DFT results

HSE06 on r²SCAN+rVV10 geometries run on polar Pca2₁ phase of HfO₂ with 3.12 cat.% Al and 3.12 cat.% P, zero stress, single Hf₃₀AlPO₆₄ SQS, lowest-energy unconstrained switching path found, 32 f.u. reversed (remark: not checked against measurements; a more distorted form of the stress-free polar phase is lower) finished: switching barrier = 26.4 meV per formula unit
r²SCAN+rVV10 run on polar orthorhombic (Pca21) Hf0.75Zr0.25O2 with Y on 12.5% of the cation sites and compensating vacancies on 3.12% of the O sites, stress-free, one quasi-random Hf21Zr7Y4O62 cell, lowest unconstrained path found for polarization reversal in 32 formula units (remark: not checked against measurements; its saddle is one of uniform reversal) finished: switching barrier = 32.8 meV per formula unit
r²SCAN+rVV10 run on polar orthorhombic (Pca21) ZrO2 with Sr on 6.25% of the cation sites and W on 6.25% of the cation sites, stress-free, one quasi-random Zr28Sr2W2O64 cell, uniform polarization reversal with the polar and spacer layers swapping roles (remark: not checked against measurements) finished: switching barrier = 19.6 meV per formula unit, energy of the reversed state relative to the start, with the dopants left in place = -6.4 meV per formula unit, spontaneous polarization (half the charge switched along c) = 52.0 μC/cm²
HSE06 on r²SCAN+rVV10 geometries run on noncentrosymmetric orthorhombic Pca2₁ polymorph of ZrO₂, coherent (nucleation-free) switching via the tetragonal phase, (101) film, +1% biaxial strain (remark: not checked against measurements) finished: switching barrier = 35.7 meV per formula unit
LDA run on ZrO₂ in the polar orthorhombic phase (space group Pca2_1, No. 29) with uncompensated V_O on 3.12% of O sites, (111) thin film, ε_biaxial = +2%, Zr₃₂O₆₂ supercell, coherent switching by interchange of the polar and spacer layers (remark: not checked against measurements) finished: switching barrier = 31.6 meV per formula unit, energy of the reversed state relative to the start, with the dopants left in place = 12.2 meV per formula unit, spontaneous polarization (half the charge switched along c) = 52.8 μC/cm²
r²SCAN+rVV10 run on wurtzite AlN with Mg on 16.7% of the cation sites and Ti on 16.7% of the cation sites, (0001) film at +1% biaxial strain, one quasi-random Al32Mg8Ti8N48 cell, lowest unconstrained path found for polarization reversal in 48 formula units (remark: not checked against measurements) finished: switching barrier = 65.0 meV per formula unit
HSE06 on r²SCAN+rVV10 geometries run on polar Pca2₁ phase of ZrO₂ with 6.25 cat.% Lu and compensating vacancies on 1.56% of O sites, (111) layer, 0% biaxial strain, one quasi-random Zr₃₀Lu₂O₆₃ structure, lowest polarization-inversion path found with no constraint on the path, 32 formula units (remark: not checked against measurements) finished: switching barrier = 28.2 meV per formula unit
HSE06 on r²SCAN+rVV10 geometries run on polar Pca2₁ phase of HfO₂ with 3.12 cat.% Mg and 6.25 cat.% Nb, zero stress, one Hf₂₉Nb₂MgO₆₄ SQS supercell, coherent switching path through the t-phase (remark: not checked against measurements) finished: switching barrier = 61.8 meV per formula unit
LDA run on polar Pca2₁ phase of ZrO₂ with 6.25 cat.% In and compensating vacancies on 1.56% of O sites, Zr₃₀In₂O₆₃ SQS (one configuration), (111) film strained biaxially by 0%, collective polarization reversal with role reversal of polar and spacer layers (remark: not checked against measurements) finished: switching barrier = 33.3 meV per formula unit, energy of the reversed state relative to the start, with the dopants left in place = 11.8 meV per formula unit, spontaneous polarization (half the charge switched along c) = 52.0 μC/cm²
LDA run on polar orthorhombic (Pca21) HfO2 with Gd on 6.25% of the cation sites and F on 3.12% of the anion sites, stress-free, one quasi-random Hf30Gd2O62F2 cell, uniform polarization reversal with oxygen crossing the cation planes, through Pbcm (remark: not checked against measurements) finished: switching barrier = 163.1 meV per formula unit, energy of the reversed state relative to the start, with the dopants left in place = 6.7 meV per formula unit, spontaneous polarization (half the charge switched along c) = 66.5 μC/cm²
r²SCAN+rVV10 run on N-substituted o-ZrO₂ (Pca2₁, polar) with N on 3.12% of anion sites and compensating vacancies on 1.56% of O sites, biaxially strained (+2%) (001) film, Zr₃₂O₆₁N₂ cell, single-domain reversal with O anions crossing the cation planes, through the Pbcm structure (remark: not checked against measurements) finished: switching barrier = 155.4 meV per formula unit, energy of the reversed state relative to the start, with the dopants left in place = 17.2 meV per formula unit, spontaneous polarization (half the charge switched along c) = 69.2 μC/cm²
HSE06 on r²SCAN+rVV10 geometries run on wurtzite AlN co-doped with Mg (8.33% of cation sites) and Si (8.33% of cation sites), (0001) epitaxial film, biaxial strain of 0%, alloy modelled by one Al₄₀Mg₄Si₄N₄₈ SQS, spatially uniform P reversal passing through hexagonal BN-like layers (remark: not checked against measurements) finished: switching barrier = 417.6 meV per formula unit
LDA run on polar Pca2₁ phase of Hf₀.₇₅Zr₀.₂₅O₂ with 3.12 cat.% Ca and compensating vacancies on 1.56% of O sites, zero stress, single Hf₂₃Zr₈CaO₆₃ SQS, lowest-energy unconstrained switching path found, 32 f.u. reversed (remark: not checked against measurements) finished: switching barrier = 44.8 meV per formula unit
PBEsol run on ZrO₂ in the polar orthorhombic Pca2_1 structure with S substituted on 3.12% of the anion sites, stress-free Zr₃₂O₆₂S₂ supercell, uniform ferroelectric switching through the tetragonal phase (remark: not checked against measurements; the tetragonal structure is distorted) finished: switching barrier = 77.2 meV per formula unit, energy of the reversed state relative to the start, with the dopants left in place = 0.0 meV per formula unit, spontaneous polarization (half the charge switched along c) = 60.8 μC/cm²
HSE06 on r²SCAN+rVV10 geometries run on polar orthorhombic (Pca21) Hf₀.₅Zr₀.₅O₂ with Y on 12.5% of the cation sites and F on 6.25% of the anion sites, σ = 0, Hf₁₄Zr₁₄Y₄O₆₀F₄ SQS (one configuration), homogeneous P reversal through Pbcm, O anions traversing the metal planes (remark: not checked against measurements) finished: switching barrier = 169.9 meV per formula unit